1. ZnSrBa2 in P4mm: PET-OMAD-S (machine-learned potential) Hill shear modulus 10.15 GPa, Young's modulus E in the Hill approximation 24.05 GPa, C11 31.47 GPa, C12 2.66 GPa, C13 6.20 GPa, C33 21.87 GPa
2. Au2ThRb2S4 in C2/m: GGA-PBEsol Hill shear modulus 13.58 GPa, Young's modulus E in the Hill approximation 36.09 GPa, polycrystalline Poisson's ratio ν (Hill average) 0.329, longitudinal wave velocity of the polycrystalline aggregate 2.808 km s⁻¹, transverse elastic wave velocity in the polycrystal 1.417 km s⁻¹, Debye temperature (elastic) 161.2 K
3. TiSi2C3 in P6_3mc: PET-MAD-S 1.6 (machine-learned potential) Hill shear modulus 120.6 GPa, Young's modulus E in the Hill approximation 299.8 GPa, C11 412.0 GPa, C12 106.0 GPa, C13 72.22 GPa, C33 424.1 GPa
4. Y2LaNO2 in P-3m1: GGA-PBEsol Hill shear modulus 102.2 GPa, Young's modulus E in the Hill approximation 251.6 GPa, C11 295.5 GPa, C12 75.08 GPa, C13 105.4 GPa, C33 241.2 GPa
5. PbGeSiN4 in Imma: PET-OMat-S (machine-learned potential) Hill shear modulus 119.7 GPa, Young's modulus E in the Hill approximation 295.8 GPa, polycrystalline Poisson's ratio ν (Hill average) 0.235, longitudinal wave velocity of the polycrystalline aggregate 6.753 km s⁻¹, transverse elastic wave velocity in the polycrystal 3.974 km s⁻¹, Debye temperature (elastic) 582.8 K
6. RhBiI6 in C2: rVV10 Hill shear modulus 6.45 GPa, Young's modulus E in the Hill approximation 16.95 GPa, polycrystalline Poisson's ratio ν (Hill average) 0.313
7. AlK2O2F in P-3m1: PET-OMat-S (machine-learned potential) Hill shear modulus 45.11 GPa, Young's modulus E in the Hill approximation 115.4 GPa, C11 139.0 GPa, C12 75.43 GPa, C13 37.01 GPa, C33 209.7 GPa
8. Sn2AlCuO6 in R3: HSE Hill shear modulus 83.62 GPa, Young's modulus E in the Hill approximation 217.6 GPa, C11 350.4 GPa, C12 160.6 GPa, C13 96.66 GPa, C33 264.9 GPa
9. HfZr2MoN4 in I4/mmm: PET-OMat-S (machine-learned potential) Hill shear modulus 98.16 GPa, Young's modulus E in the Hill approximation 260.9 GPa, C11 499.1 GPa, C12 132.9 GPa, C13 114.7 GPa, C33 569.9 GPa
10. Ga4Te2SeS in R3m: rVV10 Hill shear modulus 16.77 GPa, Young's modulus E in the Hill approximation 42.31 GPa, C11 76.22 GPa, C12 21.18 GPa, C13 14.09 GPa
11. IrRhPt4Al6 in I4/mmm: PET-OMat-S (machine-learned potential) Hill shear modulus 52.37 GPa, Young's modulus E in the Hill approximation 141.3 GPa, C11 248.3 GPa, C12 112.1 GPa, C13 140.0 GPa, C33 159.4 GPa
12. Al3InN2P2 in P3m1: GGA-PBEsol Hill shear modulus 47.93 GPa, Young's modulus E in the Hill approximation 125.7 GPa, C11 170.7 GPa, C12 77.77 GPa, C13 69.74 GPa, C33 225.0 GPa
13. HgNa2SiS3Se in Cm: SevenNet-0 (machine-learned potential) Hill shear modulus 10.08 GPa, Young's modulus E in the Hill approximation 26.64 GPa, polycrystalline Poisson's ratio ν (Hill average) 0.321, longitudinal wave velocity of the polycrystalline aggregate 3.157 km s⁻¹, transverse elastic wave velocity in the polycrystal 1.620 km s⁻¹, Debye temperature (elastic) 186.5 K
14. LuLiS2 in P-3m1: SevenNet-0 (machine-learned potential) Hill shear modulus 13.17 GPa, Young's modulus E in the Hill approximation 36.02 GPa, C11 100.6 GPa, C12 35.46 GPa, C13 13.87 GPa, C33 86.73 GPa
15. AlPdPt2 in Fmmm: MACE-MPA-0 (machine-learned potential) Hill shear modulus 56.35 GPa, Young's modulus E in the Hill approximation 153.9 GPa, polycrystalline Poisson's ratio ν (Hill average) 0.365, longitudinal wave velocity of the polycrystalline aggregate 4.295 km s⁻¹, transverse elastic wave velocity in the polycrystal 1.979 km s⁻¹, Debye temperature (elastic) 268.5 K
16. Sn2NiInPd in P3m1: SevenNet-0 (machine-learned potential) Hill shear modulus 9.45 GPa, Young's modulus E in the Hill approximation 27.37 GPa, C11 100.1 GPa, C12 88.26 GPa, C13 78.55 GPa, C33 96.23 GPa
17. NaRaSF in P4/nmm: PET-MAD-S 1.6 (machine-learned potential) Hill shear modulus 12.69 GPa, Young's modulus E in the Hill approximation 34.58 GPa, C11 85.74 GPa, C12 19.23 GPa, C13 31.30 GPa, C33 50.05 GPa
18. Tl2KRbBr3Cl in Pm: GGA-PBEsol Hill shear modulus 7.50 GPa, Young's modulus E in the Hill approximation 19.76 GPa, highest phonon frequency at q = 0 for the cell used in the calculation 121.3 1/cm, ΔE_mix vs. P2/m RbKTl2Cl4 and P2/m RbKTl2Br4 3.588 meV per atom, polycrystalline Poisson's ratio ν (Hill average) 0.317, longitudinal wave velocity of the polycrystalline aggregate 2.434 km s⁻¹
19. MgBeZn4S6 in P3m1: PET-OMat-S (machine-learned potential) Hill shear modulus 32.00 GPa, Young's modulus E in the Hill approximation 82.98 GPa, C11 114.6 GPa, C12 46.23 GPa, C13 38.43 GPa, C33 137.6 GPa
20. TaBaNO2 in P4mm: SevenNet-0+D3(BJ) (machine-learned potential) Hill shear modulus 92.61 GPa, Young's modulus E in the Hill approximation 230.9 GPa, C11 340.6 GPa, C12 108.5 GPa, C13 95.72 GPa, C33 169.2 GPa
21. HgPb2S3 in C2/m: SevenNet-l3i5 (machine-learned potential) Hill shear modulus 12.43 GPa, Young's modulus E in the Hill approximation 33.18 GPa, polycrystalline Poisson's ratio ν (Hill average) 0.335, longitudinal wave velocity of the polycrystalline aggregate 2.587 km s⁻¹, transverse elastic wave velocity in the polycrystal 1.288 km s⁻¹, Debye temperature (elastic) 144.7 K
22. In4NP2As in Pmm2: GFN1-xTB (tight binding) Hill shear modulus 15.20 GPa, Young's modulus E in the Hill approximation 42.23 GPa, polycrystalline Poisson's ratio ν (Hill average) 0.389, empirically predicted hardness HV 2.295 GPa, longitudinal wave velocity of the polycrystalline aggregate 4.000 km s⁻¹, transverse elastic wave velocity in the polycrystal 1.702 km s⁻¹
23. Mo3Ta2HfC6 in P4/mmm: PET-MAD-S 1.6 (machine-learned potential) Hill shear modulus 125.4 GPa, Young's modulus E in the Hill approximation 327.2 GPa, C11 434.5 GPa, C12 295.6 GPa, C13 112.8 GPa, C33 605.4 GPa
24. CdZr2N in Cmcm: PET-OMat-S (machine-learned potential) Hill shear modulus 68.87 GPa, Young's modulus E in the Hill approximation 172.5 GPa, polycrystalline Poisson's ratio ν (Hill average) 0.253, longitudinal wave velocity of the polycrystalline aggregate 5.278 km s⁻¹, transverse elastic wave velocity in the polycrystal 3.037 km s⁻¹, Debye temperature (elastic) 389.2 K